Computed values

## NbWSe₄ (space group Pm, No. 6)
r2SCAN+rVV10 results
total magnetic moment per atom: 0.00 Bohr magnetons per atom